Calculations on the band of the antisymmetric Mo-Cl stretch of Cl bonded to Mo (one mode per cell) at the reacting site before the step O-MoCl4* + H2O → O-MoCl3(OH)* + HCl (earlier: MoCl5 binds at O-H and loses Cl as HCl) on α-cristobalite SiO2(101) surface with 4.9 single silanol groups per nm² (1.6 nm² per periodic cell) with r2SCAN+rVV10 (remark: not checked against measurements; less sure, as it couples to atoms that were held) yield an infrared intensity (per cell, field normal to the surface) of 3.1 km/mol. Calculations on the band of the rock of SiH3 bonded to Si (2 modes per cell) at the reacting site after the step Si2H6(g) → Si2H5* + H* (at an adatom and the nearest rest atom (bare Si and bare Si)) on clean Si(111)-2×2 with adatoms (1.5 nm² per periodic cell) with r2SCAN+rVV10 (remark: not checked against measurements; this method's intensities are noisy on Si and Ge, and weak ones by twofold or more; the product may have lower forms) yield an infrared intensity (per cell, field normal to the surface) of 13 km/mol. Calculations on the band of the Ru-O stretch of O bonded to Mo and Ru (one mode per cell) at the reacting site after the step MoOCl4 → MoOCl3* + Cl* on clean Ru(0001) (1.0 nm² per periodic cell) with r2SCAN+rVV10 (remark: not checked against measurements; the product may have lower forms) yield an infrared intensity (per cell, field normal to the surface) of 1.7 km/mol. Calculations on the band of the Si-H stretch of SiH bonded to two Ge (one mode per cell) at the reacting site after the step H* + H* → H2(g) (with both atoms from the first of two neighbouring top atoms that aren't dimerised (SiH-H and SiH-H); each site atom also has an outer H) on H-covered Ge(001)-2×1, with its top layer of Si (2.6 nm² per periodic cell) with DFT (PBEsol) (remark: not checked against measurements; the product may have lower forms; rough, from few k-points) yield an infrared intensity (per cell, summed over both in-plane directions) of 1.1 km/mol. Calculations on the band of the bend of OH bonded to two Hf (the higher in wavenumber of 2 such; 3 modes per cell) on hydroxylated (-111) face of monoclinic-phase HfO2 with singly coordinated OH at 2.3 nm⁻², bridging OH at 2.3 nm⁻² and molecular H2O at 2.3 nm⁻² (1.3 nm² per periodic cell) with r2SCAN+rVV10 (remark: not checked against measurements) yield an infrared intensity (per cell, field normal to the surface) of 13 km/mol. Calculations on the band of the bend of NH bonded to two Si (2 modes per cell) at the reacting site before the step Mo(CO)6 → Mo(CO)5* + CO on β-Si3N4(0001) with 6.0 NH2 and 6.0 NH per nm² (1.5 nm² cell) with rev-vdW-DF2 (remark: not checked against measurements) yield an infrared intensity (per cell, field normal to the surface) of 18 km/mol. Calculations on the band of the bend of OH bonded to two Al (the 3rd highest in wavenumber of 3 such; one mode per cell) at the reacting site after the step O-H* + SiMe3(NMe2) → O-SiMe3* + HNMe2 on hydroxylated α-Al2O3(0001) (15.3 bridging OH/nm²) (1.4 nm² per periodic cell) with r2SCAN+rVV10 (remark: not checked against measurements; the product may have lower forms; less sure, as it couples to atoms that were held) yield an infrared intensity (per cell, field normal to the surface) of 25 km/mol. With rev-vdW-DF2, we obtain for the band of the wag of NH2 bonded to Al and Hf (mixed with the twist of NH2 bonded to Al and Hf; one mode per cell) at the reacting site after the step N-H* + HfCl4 → N-HfCl3* + HCl on AlN(10-10) with NH2 and H coadsorbed one per site on all first-layer Al and N atoms respectively (0.9 nm² per periodic cell) (remark: not checked against measurements; the product may have lower forms) an infrared intensity (per cell, field normal to the surface) of 34 km/mol.